Computed values

When Pt interstitial migration in titanium monosilicide (TiSi) (Pnma, orthorhombic) (setting with b shortest and a longest) is calculated with optB86b-vdW on r2SCAN geometries (remark: not checked against measurements), the migration barrier (along [010]) is 1.66 eV, the migration barrier (in all three dimensions) is 1.84 eV, the solution energy at the highest saddle (against bulk Pt) is 4.56 eV, the energy of the true interstitial above the lowest form, where it takes a host atom's site is 0.07 eV and the migration barrier as a true interstitial, never resting on a host atom's site is 1.59 eV.
We ran PBEsol on r2SCAN geometries on Au migration by the vacancy mechanism in Re (P63/mmc) (on Re's site, paired with a vacancy of Re) (remark: not checked against measurements) and found that its migration barrier (within the (001) plane) is 1.93 eV, its upper bound on the migration barrier (in all three dimensions) is 2.16 eV, its top of the highest hop in which the guest moves (above the lowest guest-vacancy pair) is 1.87 eV and its solute-vacancy binding energy (positive if they attract) is 0.27 eV.